| crystal | symmetry | method | hole self-trapping energy [eV] | depth of the self-trapped hole's level [eV] |
|---|---|---|---|---|
| CaPtF6 | R-3 | DFT (r2SCAN) | 1.02 | 2.58 |
| LaYAl2O6 | Pmn21 | DFT (r2SCAN) | 0.50 | 1.45 |
| BiPO4 | I41/a | DFT (r2SCAN) | 0.37 | 1.55 |
| ScO(OH) | Pnma | r2SCAN+rVV10 | 0.42 | 2.10 |